Simulation summary

Task: estimate the HLE17 result for FeSbTe (P21/c) (+1.5% [100] uniaxial strain).
Answer: theoretical bandgap 0.28 eV

Task: estimate the r2SCAN meta-GGA result for NbZnCd2In3 (C2/m).
Answer: average of the 12 shortest interatomic distances from the Nb site 3.002 Å

Q: What does MACE-MPA-0 (machine-learned potential) give for LuNi2Al5 (Immm)?
A: The lowest optical-branch frequency at the BZ center (negative for an imaginary mode) is 59.40 cm⁻¹.

Task: estimate the SevenNet-l3i5 (machine-learned potential) result for Sr2Ti2O5 (P4/mmm).
Answer: volume 13.4 Å³/atom

Q: What does DFT (PBEsol) give for Pt2Al3 (P-3m1) (+2.4% [0001] uniaxial strain, lateral dimensions fixed) (remark: without LO-TO splitting)?
A: The ω_max(Γ) is 327 cm⁻¹.

Task: estimate the SCAN+rVV10 result for W2B3 (Cmcm) (remark: doubtful: it includes the strain energy of another functional's geometry).
Answer: ΔHf -0.10 eV/atom

Task: estimate the HSE06+D3 result for S (P3221).
Answer: theoretical bandgap 3.47 eV
Measurements on S (Fddd) find a band gap of 2.6 eV (300 K).

Task: estimate the DFT (PBEsol) result for CrIr7 (Fm-3m).
Answer: volume 13.8 Å³/atom

Task: estimate the B3LYP result for Sr2OTe (P4/nmm) (at 2 GPa).
Answer: theoretical minimum direct band gap 3.258 eV and median energy of optical transitions 7.178 eV

Q: What does rVV10 give for C14H6Br2O2 (P-1) (at a pressure of 6 GPa) (remark: doubtful)?
A: The conduction-band effective mass is 1.75 mₑ.

Q: What does HSE06 hybrid DFT give for NaZnSeH (R-3m)?
A: The a is 3.976 Å, the c lattice constant is 32.75 Å, the ρ is 3.741 g/cm3 and the average distance from each atom to its closest neighbor is 2.124 Å.

Q: What does PET-OMAD-S (machine-learned potential) give for Mo2GaSi (P63/mmc)?
A: The volume is 15.8 Å³/atom.

Q: What does rev-vdW-DF2 give for Hf2NbS3Te3 (P3m1) (-3% isotropic strain within the (0001) plane)?
A: The volume is 23.3 Å³/atom.

Task: estimate the r2SCAN meta-GGA result for BaMgAg2Au3 (C2).
Answer: DOS near EF (about ±0.2 eV) 0.310 states/eV per atom, arithmetic mean of the Voigt and Reuss shear moduli 24.09 GPa, Hill-averaged Young's modulus 65.20 GPa, Poisson's ratio νH in the Hill approximation 0.353, aggregate compressional wave velocity VP 3.144 km s⁻¹ and S-wave velocity of the polycrystalline material 1.498 km s⁻¹

Q: What does DD-RSH-CAM give for Pb2ZnWO6 (I4/m)?
A: The theoretical bandgap is 3.75 eV.

Q: What does rev-vdW-DF2 give for VSnNbS6 (Cm)?
A: The net magnetic moment μ is 0.08 μB/atom.

Q: What does DFT (PBEsol) give for Ta2HfSiC4 (P3m1)?
A: The compression modulus is 183 GPa.

Task: estimate the MS2 result for Sr4O3 (R-3m) (at 4 GPa).
Answer: DOS near EF (about ±0.2 eV) 0.295 states/eV per atom

Q: What does SCAN give for In3GaAl3P7 (R3m) (+2% isotropic strain within the (0001) plane)?
A: The conduction-band effective mass is 0.16 mₑ.

Task: estimate the r2SCAN meta-GGA result for FeCoMn (Pnma) (-1% [010] uniaxial strain).
Answer: volume 10.0 Å³/atom

Task: estimate the HSEsol+SOC result for CaZrPb2O6 (F-43m).
Answer: onset of the high-absorption region (α ≥ 10/μm) 4.646 eV, reflectivity R(λ = 589 nm) 15.09 %, index of refraction at 589 nm 2.271, extinction coefficient k at 589 nm 0.000, index of refraction at 193 nm 2.194 and extinction coefficient k at 193 nm 1.100

Q: What does MS1 give for CoTa (Pm-3m) (remark: not the ground state)?
A: The volume is 14.3 Å³/atom.

Q: What does HSE06+D3 give for CTe2 (Pbcn) (+1.6% isotropic strain within the (001) plane)?
A: The volume is 39.4 Å³/atom.

Task: estimate the PBEsol+SOC result for Cr4AlN3 (P63/mmc).
Answer: net magnetic moment μ 1.01 μB/atom